DFT results

Compound & Case & Method & Remark & Log10 of the uptake rate on Ru(0001) over that on hydroxylated SiC (150 °C) & Log10 of the uptake rate on Ru(0001) over that on hydroxylated SiC (250 °C) & Log10 of the uptake rate on Ru(0001) over that on hydroxylated SiC (350 °C) \\
\hline
bare Ru(0001) versus 4H-SiC(0001), with one OH on each top Si atom & initial uptake of tricarbonyl(2,3-dimethylbutadiene)ruthenium with no inhibitor, precursor pressure of 10 Pa & transition-state theory on r2SCAN+rVV10 (no better than guessing on published processes) & this method missed its lab check on sticking probabilities; first steps on ideal surfaces, not a film's selectivity; this approach missed its lab check on selectivity; uptake on Ru(0001) may be too high; uptake on hydroxylated SiC is rough & 25.7 & 22.2 & 19.7 \\